With PET-MAD-S 1.6 (machine-learned potential), we obtain for NbRh2Pt in P4/mmm a c44 of 160.9 GPa, a VRH Poisson's ratio of 0.274, a longitudinal acoustic velocity (polycrystalline average) of 5.484 km s⁻¹, a transverse sound velocity vt of the polycrystalline aggregate of 3.059 km s⁻¹ and a Debye characteristic temperature from elastic data of 413.1 K.